DFT results

Ti2CF2 (space group P-3m1, No. 164) by r²SCAN+rVV10 → strain ε of the layer when freed from the bulk -0.2 %, interlayer distance in the bulk crystal 6.94 Å, d_min (interlayer, atom to atom) 2.83 Å
TiTaSe (space group P4/nmm) by r²SCAN+rVV10 → strain ε of the layer when freed from the bulk -0.2 %, interlayer distance in the bulk crystal 9.88 Å, d_min (interlayer, atom to atom) 3.72 Å
GeNb3Te6 (space group Pnma, No. 62) by r²SCAN+rVV10 → strain ε of the layer when freed from the bulk 0.0 %, interlayer distance in the bulk crystal 7.07 Å, d_min (interlayer, atom to atom) 3.86 Å
Ni5SiSe2 (space group I4/mmm, No. 139) by r²SCAN+rVV10 → strain ε of the layer when freed from the bulk 0.0 %, interlayer distance in the bulk crystal 8.91 Å, d_min (interlayer, atom to atom) 3.59 Å
NiTe (space group R-3m, No. 166) by r²SCAN+rVV10 → strain ε of the layer when freed from the bulk -1.5 %, interlayer distance in the bulk crystal 6.64 Å, d_min (interlayer, atom to atom) 3.73 Å
PtMgBa2 (space group R3m, No. 160) by r²SCAN+rVV10 → strain ε of the layer when freed from the bulk 0.0 %, interlayer distance in the bulk crystal 8.44 Å, d_min (interlayer, atom to atom) 4.86 Å
LiOH (space group P4/nmm, No. 129) by r²SCAN+rVV10 → strain ε of the layer when freed from the bulk 0.6 %, interlayer distance in the bulk crystal 4.17 Å, d_min (interlayer, atom to atom) 2.53 Å
RuSe (space group P4/nmm) by r²SCAN+rVV10 → strain ε of the layer when freed from the bulk -0.3 %, interlayer distance in the bulk crystal 5.25 Å, d_min (interlayer, atom to atom) 3.75 Å
Ti2CBi (space group Pmmn, No. 59) by r²SCAN+rVV10 → strain ε of the layer when freed from the bulk 0.0 %, interlayer distance in the bulk crystal 10.63 Å, d_min (interlayer, atom to atom) 4.09 Å
RhNi3Se8 (space group P-3m1, No. 164) by r²SCAN+rVV10 → strain ε of the layer when freed from the bulk -3.1 %, interlayer distance in the bulk crystal 4.98 Å, d_min (interlayer, atom to atom) 3.27 Å
Gd2GeBr2 (space group P-3m1, No. 164) by r²SCAN+rVV10 → strain ε of the layer when freed from the bulk 0.0 %, interlayer distance in the bulk crystal 9.82 Å, d_min (interlayer, atom to atom) 3.92 Å